bare Ru(0001), reaction Ru(tmm)(CO)3 → Ru(tmm)(CO)2* + CO* (Ru(tmm)(CO)3 = tricarbonyl(trimethylenemethane)ruthenium) at a full inhibitor layer of pivalic acid (bound by tBuCOOH → C5H9O2* + ½ H2; 3.8 per nm²), less one molecule per cell,, 1.57 nm² cell; r²SCAN+rVV10 (remark: not checked against measurements; the inhibitors move aside, over an unknown barrier); ΔE_rxn (separated reactants → adsorbed products): -3.04 eV
the reaction BF* → B* + F* on Mo(110) precovered with 23.2 B per nm², 1.12 nm² cell; rev-vdW-DF2 (remark: not checked against measurements); reaction energy with each species adsorbed separately: -0.07 eV